DFT results

r2SCAN+rVV10 gives PuLiCsCl6 (P-31c, no. 163) a net spin moment of 0.44 μB/atom.
r2SCAN+rVV10 predicts that K3BrF2 (Immm, no. 71) has an E_form of -2.61 eV per atom.
r2SCAN+rVV10 gives C32H40N2S2 (P-1) a number of 2p electrons per carbon atom in filled states of 2.9, an occupied C 2p band center relative to the valence band maximum of -5.26 eV, a number of 1s electrons per hydrogen atom in filled states of 0.7, an occupied H 1s band center relative to the valence band maximum of -5.64 eV, a number of 2p electrons per nitrogen atom in filled states of 3.5 and an occupied N 2p band center relative to the valence band maximum of -3.95 eV.
r²SCAN gives Hf6InGa (P4/mmm) a CIELAB lightness of 81, a CIELAB a* of 3, a CIELAB yellow-blue coordinate b* of 5 and a C* of 6.